Calculated properties

Compound & Symmetry & Method & Formation energy per atom [eV per atom] \\
\hline
L21 Ni2CuSn & - & MS1 & -0.14 \\
C8H6N2O2S4 & P-1, no. 2 & r²SCAN+D3(BJ) & -0.20 \\